Calculations on a neutral As-site vacancy in wurtzite AlAs (48 atoms per supercell) with r2SCAN yield a net spin magnetic moment per cell of 0.998 μB and a largest on-site spin moment of 0.146 μB.
With optB88-vdW, we obtain for neutral antisite Rh on the Ga sublattice (5-fold site) in Ca$_{2}$Ga$_{3}$InRh$_{4}$ in No. 115 (30 atoms per supercell) an electronic density of states near the Fermi level (within about 0.4 eV) of 0.527 states/eV per atom.
Calculations on the Ni$_{5}$Rh$_{4}$(100) surface in No. 139 (slab thickness = 3.9 Å) with r2SCAN yield an electronic density of states near the Fermi level (within about 0.2 eV) of 1.008 states/eV per atom, a spin polarization near E$_{F}$ of -63.69 % and a largest on-site spin moment of 1.166 μB.
With PBEsol, we obtain for AgAuHfZr in No. 99 an electronic density of states near the Fermi level (within about 0.4 eV) of 0.516 states/eV per atom.
With MEAM (force field), we obtain for the (10-10) surface of MoPt5 in P-62m (12.4 Å film) a specific surface energy of 2.3 J/m².
With r2SCAN+SOC, we obtain for the (110) surface of NbCuAl in I4mm (16.2 Å film) a specific surface energy of 2.0 J/m².
Calculations on the LaNiSb(11$\bar{2}$0) surface in No. 194 (slab thickness = 10.9 Å) with WC yield a work function Φ of 3.5 eV.
Calculations on the GaPdY$_{2}$(110) surface in No. 225 (slab thickness = 12.4 Å) with r2SCAN+D3(BJ)-ATM yield a specific surface energy of 1.2 J/m².
With DD-PBE0, we obtain for Ag2HgSe2 in P-1 a theoretical largest E$_{g}$ near the Fermi energy of 1.367 eV and a theoretical E$_{LUMO}$ − E$_{HOMO}$ of 1.367 eV.
With r2SCAN+rVV10, we obtain for Cr substituting for Ni in Ni in Fm-3m (1 in 27) (remark: doubtful) a net spin magnetic moment per cell of 20.74 μB.
Calculations on the Au$_{5}$GaSc$_{6}$(010) surface in No. 65 (slab thickness = 14.3 Å) with HSE06 yield a work function Φ of 3.8 eV.
Calculations on a neutral P interstitial in BaPdP in P213 (24-atom cell) with r2SCAN yield a maximum host-atom displacement of 0.647 Å.
Calculations on C$_{2}$Sc$_{2}$V in No. 15 with MACE-MPA-0 (machine-learned potential) yield a formation energy per atom of -0.6 eV atom⁻¹.
Calculations on a Se substitutional on N in C$_{4}$NNb$_{5}$ in No. 166 (1 in every 4 substituted) with SOGGA11 (remark: doubtful: it includes the strain energy of another functional's geometry) yield a ΔE$_{sub}$ of 3.0 eV.
With r2SCAN+SOC, we obtain for a neutral K-site vacancy (site 1 of 2) in HfK$_{3}$O$_{9}$Ta$_{2}$ in No. 164 (pure-element reservoirs, 45-atom supercell) (remark: doubtful: it includes the strain energy of another functional's geometry) an E$_{f}$ of 5.2 eV.
Calculations on a Si substitutional on Ga (site 1 of 5) in Al$_{3}$As$_{5}$Ga$_{5}$P$_{3}$ in No. 156 (1 in every 15 substituted) with PBEsol yield a ΔE$_{sub}$ of 1.3 eV.
Calculations on Ti10Ga6N in P-31m with r2SCAN+SOC (remark: doubtful: it includes the strain energy of another functional's geometry) yield a formation energy per atom of -0.7 eV atom⁻¹.
With r2SCAN, we obtain for a Se substitutional on O in Cu$_{3}$OTi$_{3}$ in No. 227 (1 in every 4 substituted) an electronic density of states near the Fermi level (within about 0.4 eV) of 0.882 states/eV per atom.
With rev-vdW-DF2, we obtain for neutral antisite S on the Te sublattice (site 2 of 2) in S$_{3}$TeW$_{2}$ in No. 156 (pure-element reservoirs, 36-atom supercell) an E$_{f}$ of -1.8 eV.
With r2SCAN, we obtain for neutral antisite Hf on the Fe sublattice (16-fold site) in Fe$_{5}$Hf in No. 216 (24-atom supercell, Fe-rich conditions) an E$_{f}$ of 0.2 eV.
Calculations on Cu$_{2}$MgZn$_{4}$ in No. 139 with r2SCAN yield a cell length a of 6.363 Å, a lattice parameter c of 4.909 Å, a mass density of 6.900 g/cm³, a nearest-neighbor distance averaged over all atoms of 2.515 Å and a shortest interatomic distance of 2.455 Å.
With BEEF-vdW, we obtain for MnPd5Ni6 in Pmm2 an electronic density of states near the Fermi level (within about 0.4 eV) of 1.418 states/eV per atom, a spin polarization near E$_{F}$ of -47.26 % and a largest on-site spin moment of 3.382 μB.
With MACE-MPA-0 (machine-learned potential), we obtain for neutral antisite Hf on the Au sublattice in Au$_{2}$HfPd in No. 59 (pure-element reservoirs, 32-atom supercell) an E$_{f}$ of 0.7 eV.
With PBEsol, we obtain for Br$_{3}$FrNi in No. 194 a largest on-site spin moment of 1.370 μB.